gaseous CH2FCl⁺, doublet, cation of: chlorofluoromethane; ωB97X-D3(BJ); angle between two C–H bonds 106 °